Within ωB97X-D3(BJ), gaseous SnHI3⁺ (doublet, cation of: hydridotriiodotin) is found to have a lowest Hirshfeld spin population on one I atom of -0.01 and a highest Hirshfeld spin population on one I atom of 0.50.
Within ωB97X-D3(BJ), gaseous GeClI3⁻ (doublet, anion of: chlorotriiodogermane) is found to have a lowest Hirshfeld spin population on one I atom of 0.24 and a highest Hirshfeld spin population on one I atom of 0.26.
Within ωB97X-D3(BJ), gaseous CHI3⁻ (doublet, anion of: triiodomethane) is found to have a lowest Hirshfeld spin population on one I atom of 0.10 and a highest Hirshfeld spin population on one I atom of 0.38.
Within ωB97X-D3(BJ), gaseous GeBrI3⁻ (doublet, anion of: bromotriiodogermane) is found to have a lowest Hirshfeld spin population on one I atom of 0.23 and a highest Hirshfeld spin population on one I atom of 0.25.